DFT results

[r2SCAN+D3(BJ)-ATM] hexagonal Y5Ge3C (P63/mcm, #193), Sn replacing Ge, 16.7% Sn-doped: electronic DOS in a window of about ±0.4 eV centered on the Fermi energy = 0.448 states/eV per atom
[DFT (r2SCAN)] FeCo5Ge3 (P63/mcm), neutral Ge-on-Co antisite (14-fold site), 36-atom cell: average outward relaxation of the first-neighbor shell around the defect = -0.008 angstrom, max. displacement of host atoms = 0.386 angstrom
[PET-OMat-S (machine-learned potential)] cubic Mg2ScPd (F-43m, #216): V/N = 19 Å³/atom
[hybrid DFT (HSE06)] triclinic In7As6Sb (P1, #1), Te replacing As (site 5 of 6), sublattice concentration 1/12 (remark: doubtful): substitution energy = 0.5 eV
[DFT (r2SCAN)] Pt5Ni4Cu (P4/mmm): V/N = 13 Å³/atom
[DFT (PBEsol)] Hf5Se4 (I4/m), S substituting for Se, 1 in 12: substitution energy = -0.4 eV
[DFT (LDA)] Cs5CuSb2 (R-3m), (11-20) surface, 9.5 Å film (remark: doubtful: the gap is so narrow that the bands may be crossed or inverted): calculated lowest direct bandgap = 0.142 eV
[DFT (PBEsol)] TiPt4Se8Te2 (P3m1): electronic DOS in a window of about ±0.4 eV centered on the Fermi energy = 0.420 states/eV per atom, max. atomic spin moment ms = 0.000 μB
[GAM] rhombohedral Ca3MoO6 (R-3, #148): calculated maximum gap around the Fermi energy = 2.627 eV, calculated E_LUMO − E_HOMO = 2.627 eV
[DFT (LDA)] cubic Ba2AlBiO6 (Fm-3m, #225): calculated maximum gap around the Fermi energy = 2.750 eV, calculated E_LUMO − E_HOMO = 0.000 eV
[DFT (LDA)] Sn2GeS2Se4, sheet: ionization potential (IP) = 6.1 eV
[DFT (r2SCAN)] trigonal AuAgF6 (P312, #149), O replacing F, sublattice concentration 1/18: M_tot per cell = 1 μB, max. atomic spin moment ms = 0.539 μB
[AM05] Y3Co2Sn3 (C2/m), (010) surface, 4.3 Å film: vacuum work function = 3.7 eV
[DFT (r2SCAN)] tetragonal strontium hafnate (I4/mcm, #140), Au replacing Hf, sublattice concentration 1/8: a-axis length = 5.755 angstrom, lattice parameter c = 8.237 angstrom, avg. dopant–NN distance (6 neighbors) = 2.086 angstrom, change in average atomic volume = -0.246 %
[PET-OMat-S (machine-learned potential)] monoclinic Nb3VAs4Te4 (C2, #5): B0 = 84 GPa
[r2SCAN+SOC] Mg3Pd2Ag3 (P-62m), (10-10) surface, 18.8 Å film: electronic DOS in a window of about ±0.2 eV centered on the Fermi energy = 0.318 states/eV per atom
[DFT (r2SCAN)] trigonal In2GaPSb2 (P3m1, #156): ΔEf = -0.2 eV atom⁻¹
[vdW-DF3-opt1] monoclinic InAlP2 (Pm, #6), Si replacing P (site 1 of 6), sublattice concentration 1/12 (remark: doubtful): substitution energy = 1.9 eV
[vdW-DF3-opt2] tetragonal Ti2FePtSb2(110) surface (I-42d, #122), 8.5 Å slab: electron affinity χ = 4.4 eV
[DFT (LDA)] rhombohedral In4P3Sb(11-20) surface (R3m, #160), 8.5 Å slab (remark: doubtful: it includes the strain energy of another functional's geometry): E_surf = 0.6 J m-2
[TASK] BiSb3Te6, (010) film, thickness: approx. 8 Å, indexing: ordered cell, substitution: Se for outermost Te (remark: doubtful): calculated lowest direct bandgap = 1.028 eV
[DFT (PBEsol)] tetragonal MgHfRh4Zn2 (P4/mmm, #123), neutral vacant Mg site, supercell of 32 atoms: electronic DOS in a window of about ±0.4 eV centered on the Fermi energy = 0.528 states/eV per atom
[r2SCAN+D3(BJ)] Ba2AlTe4 (P21/m) (remark: doubtful): electronic DOS in a window of about ±0.4 eV centered on the Fermi energy = 0.033 states/eV per atom
[DFT (PBEsol)] Zn2InAsN4 (Pmn21): density = 6.333 g/cc, mean NN distance = 1.910 angstrom, a-axis length = 6.560 angstrom, cell length b = 5.637 angstrom, lattice parameter c = 5.339 angstrom, mean nearest-neighbour (NN) distance of arsenic for a coordination number of 4 = 1.821 angstrom